{"compound": "the intermediate in the aqueous cleavage of the Zn-S bond of Zn(OH)(H2O)2-SH (a cluster model of ZnS) by HCl", "system": "3 further explicit waters, etchant at 1 mol/L, its parts already together, a path on which the metal first binds the new group; at this point: with the bond whole and a new group other than water on the metal", "method": "ωB97M-V/SMD//B3LYP-D4", "WBI of the Zn–S bond to the leaving group": 0.33, "q_IAO(central Zn) [e]": 1.44, "IAO charge on the leaving S [e]": -0.78, "Zn-Cl WBO (newly formed bond)": 0.24}